[r2SCAN meta-GGA] Al1 Ge1 Mg1 N3 (P2₁, monoclinic): computed E_gap = 3.73 eV
[HSE06 hybrid DFT] Ga1 Se2 Sn1 (P3m1, trigonal): computed E_gap = 0.75 eV